Simulation summary

Formula	Space group	System	Functional	Remark	Result
WZrC	P3m1, no. 156	(11-20) surface, 7.9 Å thick layer	DFT (PBE)	-	density of states within about 0.2 eV of the Fermi level 0.715 states/eV per atom
Si3C	R3m, no. 160	Mg substitutional on Si (Mg_Si) (next to 3 C), 1 in every 21 substituted	SCAN	doubtful: it includes the strain energy of another functional's geometry	substitution energy -1.3 eV